Calculated properties

crystal	space group	method	remark	highest phonon wavenumber at q = 0 (without LO–TO splitting) [cm⁻¹]
ZnSnS₂	P6₃mc	r²SCANh	without LO-TO splitting	345